| Formula | Space group | Case | Theory | Remark | Calculated energy band gap [eV] |
|---|---|---|---|---|---|
| Cu2PbBaSe2F2 | P4mm | - | HSE06 | - | 2.04 |
| CrRh2 | Cm | - | vdW-DF3-opt2 | - | 0.00 |
| Mg2Ni3Pt3 | Pmmm | using the Pt3Ni3Zn2 cell parameters | mBEEF | - | 0.00 |
| Al4Y3GdO12 | Pm | using the GdY3Sc4O12 cell parameters | PBEsol | - | 3.17 |
| Mo4Ru3Nb2 | P-3m1 | - | TM | - | 0.00 |
| MgGeAs2 | I-42d | - | r2SCAN | - | 1.19 |
| Fe5Sn4Si | P4/mmm | - | PBEsol | - | 0.00 |
| lead iron tantalate | P4/mmm | -3.6% (110) biaxial strain | r2SCAN | not the ground state | 0.00 |